| formula | method | computed minimum direct band gap [eV] | lab value |
|---|---|---|---|
| trigonal Mg₃As₂ | HSE06 hybrid DFT | 1.77 | Mg3As2 (cubic, Ia-3): band gap = 2.6 eV |